DFT results

When GdNiO2 (space group C2/m) is calculated with r2SCAN+U, the Wulff shape elongation is 1.35, the Wulff shape flatness is 1.02, the surface area fraction of the dominant form on the equilibrium crystal shape is 54 %, the surface energy weighted by Wulff facet area fractions is 0.78 J m-2, the formation energy E_f of 5 nm NPs is -2.281 eV/atom and the ECS sphericity is 0.84.
When the neutral sulfur vacancy (V_S) in rhombohedral Zr2PS2 (space group R-3m) is calculated with r2SCAN+rVV10, the total magnetic moment difference (cell with one vacancy minus perfect cell) is 0.00 μ_B.